Simulation summary

r²SCAN predicts that the RhNiP(100) surface (space group P4/nmm) (3.5 Å thick film) has a N(E) within ~0.2 eV of EF of 0.409 states/eV per atom.
PBEsol+DMFT predicts that ScHfCo2 (space group P4/mmm) has a largest paramagnetic-state d-shell local moment at long times of 0.383 μB and a max. d-shell μ_inst of 1.460 μB.